First-principles data

triclinic Cu5Pt4Ge in P-1 was studied in N12, where its density of states within about 0.2 eV of the Fermi level equals 0.305 states/eV per atom.